Computed values

compound	symmetry	system	functional	remark	result
Ga₂TiO₄Se	#23	-	r2SCAN+U+rVV10	-	magnetic moment 0.00 μB per atom
Mg₂O	#164	-	r2SCAN	-	ρ 2.68 g/cc; decomposition energy (negative if stable) 168 meV atom⁻¹; cohesive energy Ec 3.90 eV atom⁻¹; D(EF) 0.17 per eV per atom
Li2Au5Al	Pbam	-	r2SCAN	-	energy liberated on incorporation of N₂ 4.58 eV per molecule; gravimetric N₂ uptake in the first step 1.4 %
Cr₂Sn₂S₅	#7	-	r2SCAN+rVV10	-	largest atomic magnetic moment 2.70 μB; magnetic polarization J 0.00 T; FM stabilisation energy against the most favourable competing order -80 meV per magnetic atom
CaHfGe₂	#11	-	r2SCAN	-	cell volume per atom 20.8 Å3/atom
Ca₂Y₂O₅	#2	-	r2SCAN	-	cell volume per atom 15.3 Å3/atom
Fe₁₁O₁₆	#74	-	r2SCAN+U	-	largest atomic magnetic moment 3.96 μB; magnetic polarization J 0.00 T; FM stabilisation energy against the most favourable competing order -254 meV per magnetic atom
TiPdAu₃	#8	double counting: fixed, bands: pbesol, kelvin: 600	PBEsol+DMFT at 600 K with a fixed double counting	-	spectral weight on magnetic ions normalised to the total at the poorer edge of the DMFT energy gap, assigned 0 if there is no gap or a broad band sets it 0.00 %
Ca2MnCuZn2Si2	Pmmn	-	r2SCAN	-	magnetic moment 0.00 μB per atom
Zn₃SnO₅	#51	-	r2SCAN+rVV10	-	calculated Eg 1.48 eV
(NH₄)₃NaLiAl₇TiF₃₀	#1	-	HSE06	-	E_f -2.75 eV atom⁻¹
InTi2RuO5	Pmma	-	r2SCAN+U	-	E_f -2.46 eV atom⁻¹
CoHfO₃	#186	-	r2SCAN+U	-	cell volume per atom 11.8 Å3/atom
AgCd₂FeTe₄	#121	-	r2SCAN+rVV10	-	compression modulus 46 GPa
Ti₂ON₂	#1	-	r2SCANh	-	calculated lowest direct bandgap 1.92 eV; ρ 4.46 g/cc; decomposition energy (negative if stable) 46 meV atom⁻¹
Ni₂PdSnO₅	#25	-	r2SCAN+U+rVV10	-	E_f -1.04 eV atom⁻¹
Ca₂HfNb₄O₉	#123	-	r2SCAN	-	magnetic moment 0.00 μB per atom
La₃V₄O₁₂	#6	-	r2SCAN	-	largest atomic magnetic moment 0.97 μB; magnetic polarization J 0.00 T; FM stabilisation energy against the most favourable competing order -49 meV per magnetic atom
YSbSe (201) surface	#129	-	r2SCAN+D4	-	surface energy 0.71 J m-2
Ac₂CoN₂ (110) surface	#139	-	PBEsol	-	surface energy 0.82 J m-2
Al₂WO₆	#162	-	r2SCAN	-	E_f -2.85 eV atom⁻¹
SbTe3	Im-3m	no spin	r2SCAN+rVV10	-	ρ 6.68 g/cc; cohesive energy Ec 2.54 eV atom⁻¹; D(EF) 0.533 per eV per atom
Ni8Pt3Zn	P4/mmm	-	PBEsol	the magnetic order is undecided	magnetic moment 0.41 μB per atom
La₃MoO₆	#5	-	r2SCAN	-	cell volume per atom 16.7 Å3/atom